DFT results

silver(II) oxide (AgO) in P4₂/mmc by DFT-LDA → formation energy -0.29 eV per atom [expt.: Ag2O2 (P21/c): formation enthalpy = -5.8 kcal/mol, or -0.0629 eV/atom (298 K)]
Ni₂Ge₂STe₃ in R3m by N12 → formation energy -0.13 eV per atom